Crystal & Space group & System & Functional & Remark & Result & experiment \\
\hline
PbO$_2$ & P2/m & - & DFT (r2SCAN) & - & formation enthalpy -0.9 eV per atom & PbO2 (plattnerite, P42/mnm): formation enthalpy -277.4 kJ/mol (298.15 K) \\
SrCoAl$_2$ & Cmcm & - & DFT (r2SCAN) & - & formation enthalpy -0.2 eV per atom & - \\
Sm$_6$MoO$_{12}$ & R$\bar{3}$ & - & r2SCAN+rVV10, without spin-orbit coupling, averaged at 300 K, over all directions & - & avg. m$_h$* 3.37 m_e & - \\
KNaGa$_2$O$_4$ & P222$_1$ & - & hybrid DFT (HSE06) & - & calculated band gap E$_g$ 4.6 eV & - \\
CoGe$_2$ & Fm$\bar{3}$m & (331) surface, without spin polarization & DFT (r2SCAN) & - & surface energy per unit area 1.2 J/m² & - \\
NiZn$_5$As$_4$ & P$\bar{4}$2m & - & DFT (r2SCAN) & - & D$_{calc}$ 5.97 g/cm³; energy relative to the most stable decomposition products 120 meV atom⁻¹; atomization energy per atom 2.46 eV per atom; DOS(E$_F$) 0.21 per eV per atom & - \\
Pd$_7$PtIn$_2$Al$_2$ & Pm & - & r2SCAN+rVV10 & - & D$_{calc}$ 11.05 g/cm³; energy relative to the most stable decomposition products 27 meV atom⁻¹; atomization energy per atom 4.86 eV per atom; DOS(E$_F$) 0.41 per eV per atom & - \\
Cs1 Nb4 S4 Ta14 W16 & P4/mmm, No. 123 & - & DFT (r2SCAN) & - & DOS(E$_F$) 0.62 per eV per atom & - \\
Rb$_2$TiF$_6$ & P$\bar{3}$m1 & - & r2SCAN+U+rVV10 & - & magnetic moment 0.0 μ_B/atom & - \\
Cd$_6$ZnSb$_2$Te$_4$ & C2 & (111) surface & r2SCAN+rVV10 & may be polar & surface energy per unit area 0.5 J/m² & - \\
Ba3Sn2O7 & I4/mmm & - & DFT (r2SCAN) & - & magnetic moment 0.0 μ_B/atom & - \\
Zr$_3$Sn$_2$B$_4$ & P$\bar{3}$m1 & - & r2SCAN, with faces that a learned potential relaxed and DFT didn't & - & 5 nm particle formation energy from slabs optimized with a machine learning potential rather than DFT -0.563 eV per atom & - \\